Calculated properties

[PBEsol] Ni (space group Fm-3m, #225), substitutional S impurity: m_loc (solute) = 0.0 μ_B, defect-induced magnetic moment change ΔM = -1.9 μ_B